Ba2Pd4SnSb3 (P-4m2, tetragonal), V_Ba^{×} defect, 30-atom cell, μi = μi(pure element) by N12 (remark: doubtful: it includes the strain energy of another functional's geometry) → formation energy E_f 3.68 eV
Zr2CoNi3Si4 (P-4m2, tetragonal), Co_Zr^{×} defect, 40-atom cell, μi = μi(pure element) by PBEsol → formation energy E_f 4.03 eV
Co3NiP4 (Pm, monoclinic), V_Ni^{×} defect, 32-atom cell, μi = μi(pure element) by SevenNet-0 (machine-learned potential) → formation energy E_f 0.87 eV
In3Al3PAs5 (P1, triclinic), As_In^{×} defect (site 2 of 3), 36-atom cell, μi = μi(pure element) by PBEsol → formation energy E_f 1.68 eV
TiPt3S3Se5 (Cm), neutral Se vacancy (site 5 of 5), 24-atom cell, from the pure elements by r2SCAN+D3(BJ)-ATM+SOC (remark: doubtful: it includes the strain energy of another functional's geometry) → formation energy E_f 1.98 eV
Sc3Ru2In3 (P31m), neutral Sc vacancy, 24-atom cell, from the pure elements by r2SCAN+SOC → formation energy E_f 3.33 eV
GeSiO4 (P-421m, tetragonal), V_Si^{×} defect, 24-atom cell, μi = μi(pure element) by r²SCAN → formation energy E_f 15.24 eV
Nb4AlC2As (P-6m2, hexagonal), As_Nb^{×} defect (site 2 of 2), 32-atom cell, μi = μi(pure element) by PBEsol → formation energy E_f 4.22 eV
Pd3Al (I4/mcm, tetragonal), V_Al^{×} defect, supercell of 32 atoms, under aluminum-rich conditions by HSE06 (remark: doubtful: it includes the strain energy of another functional's geometry) → formation energy E_f 4.12 eV
La2Zn4Al3Si (P-4m2, tetragonal), V_Si^{×} defect, 40-atom cell, μi = μi(pure element) by SG4 (remark: doubtful: it includes the strain energy of another functional's geometry) → formation energy E_f 1.48 eV
In7P3As4 (Imm2, orthorhombic), V_In^{×} defect (site 4 of 4), 28-atom cell, μi = μi(pure element) by r²SCAN → formation energy E_f 4.31 eV
HfTa2VC3 (R3m, rhombohedral), Hf_V^{×} defect, 28-atom cell, μi = μi(pure element) by HSE06 (remark: doubtful: it includes the strain energy of another functional's geometry) → formation energy E_f -0.56 eV
Au2Cu3InSn6 (Cm, monoclinic), V_Sn^{×} defect (next to 4 Cu), 36-atom cell, μi = μi(pure element) by PET-MAD-S 1.6 (machine-learned potential) → formation energy E_f 0.29 eV
Sn2BiSb3Te8 (Cm, monoclinic), V_Te^{×} defect (site 5 of 8), 42-atom cell, μi = μi(pure element) by optB86b-vdW (remark: doubtful: it includes the strain energy of another functional's geometry) → formation energy E_f 1.58 eV
Ba2AlTe4 (P21/m, monoclinic), V_Ba^{×} defect (8-fold site), 28-atom cell, μi = μi(pure element) by LDA (remark: doubtful: it includes the strain energy of another functional's geometry) → formation energy E_f 5.95 eV
GeCr2VSe6 (R3, rhombohedral), H_i^{×} defect, 40-atom cell, μi = μi(pure element) by HSE06 (remark: doubtful: it includes the strain energy of another functional's geometry) → formation energy E_f 0.99 eV
In4GaAlN6 (P3, trigonal), V_In^{×} defect (site 1 of 2), 36-atom cell, μi = μi(pure element) by HSE06 (remark: doubtful: it includes the strain energy of another functional's geometry) → formation energy E_f 6.43 eV
SiSn (P3m1, trigonal), V_Sn^{×} defect (site 4 of 4), supercell of 32 atoms, under tin-rich conditions by r²SCAN (remark: doubtful) → formation energy E_f 3.26 eV
CdHg6Te7 (P1), neutral Hg interstitial, 28-atom cell, from the pure elements by HSE06 (remark: doubtful: it includes the strain energy of another functional's geometry) → formation energy E_f 1.66 eV
Al3PSb2 (P3m1, trigonal), V_Al^{×} defect (site 2 of 6), 36-atom cell, μi = μi(pure element) by PBEsol → formation energy E_f 3.34 eV
InAuNiSn (P3m1, trigonal), V_Sn^{×} defect (site 3 of 3), 36-atom cell, μi = μi(pure element) by SevenNet-l3i5 (machine-learned potential) → formation energy E_f 1.45 eV
La8SiGe5 (I-4, tetragonal), N_i^{×} defect, 28-atom cell, μi = μi(pure element) by r²SCAN → formation energy E_f -1.17 eV
NbV2Mo (P4/mmm, tetragonal), Vac_Mo^{×} defect, 32-atom cell, μi = μi(pure element) by HSE06 (remark: doubtful: it includes the strain energy of another functional's geometry) → formation energy E_f 3.41 eV
SrAu2Ga2 (P4/nmm), neutral Au vacancy (4-fold site), 30-atom cell, from the pure elements by r2SCAN+SOC (remark: doubtful: it includes the strain energy of another functional's geometry) → formation energy E_f 1.12 eV
PtPd6Cu (P4/mmm, tetragonal), Cu_Pt^{×} defect, 32-atom cell, μi = μi(pure element) by PBEsol → formation energy E_f -0.22 eV
RbGeO6I (P312, trigonal), Ar_i^{×} defect, 27-atom cell, μi = μi(pure element) by HSE06 → formation energy E_f 1.24 eV
GaAl4B3P8 (Cm, monoclinic), V_P^{×} defect (site 5 of 6), 32-atom cell, μi = μi(pure element) by LDA (remark: doubtful: it includes the strain energy of another functional's geometry) → formation energy E_f 2.49 eV
Al4N2PAs (P3m1, trigonal), Li_i^{×} defect, 32-atom cell, μi = μi(pure element) by PBEsol → formation energy E_f 0.39 eV
Mg3VRh4 (P4/mmm, tetragonal), Vac_V^{×} defect, 32-atom cell, μi = μi(pure element) by SevenNet-0 (machine-learned potential) → formation energy E_f 2.27 eV
Zr4AuSnC2 (P-6m2, hexagonal), H_i^{×} defect, 32-atom cell, μi = μi(pure element) by MACE-MPA-0 (machine-learned potential) → formation energy E_f 0.11 eV
Ga7P3As3Sb (Cm, monoclinic), As_i^{×} defect, 42-atom cell, μi = μi(pure element) by HSE06 (remark: doubtful: it includes the strain energy of another functional's geometry) → formation energy E_f 3.44 eV
Au2InSn3 (P-6m2, hexagonal), Sn_In^{×} defect, 36-atom cell, μi = μi(pure element) by rMS-RPBEl (remark: doubtful: it includes the strain energy of another functional's geometry) → formation energy E_f -0.13 eV